[PBE0-D3(BJ)] the gas-phase reaction GeH2Cl2 → GeHCl2 + H: reactant Ge-H distance to the leaving group = 1.519 Å, total Wiberg-Mayer bond order to the leaving ligand = 0.91, relaxed bond force constant k_relaxed for the bond that dissociates = 281 N/m, Σq_Bader over the atoms of the leaving ligand, reactant state = -0.29 e, unrelaxed electronic dissociation energy = 341 kJ/mol
[PBE0-D3(BJ)] gas-phase reaction GeH2I2 → GeHI2 + H: reactant Ge-H distance to the leaving group = 1.522 Å, total Wiberg-Mayer bond order to the leaving ligand = 0.92, relaxed bond force constant k_relaxed for the bond that dissociates = 275 N/m, Σq_Bader over the atoms of the leaving ligand, reactant state = -0.29 e, unrelaxed electronic dissociation energy = 323 kJ/mol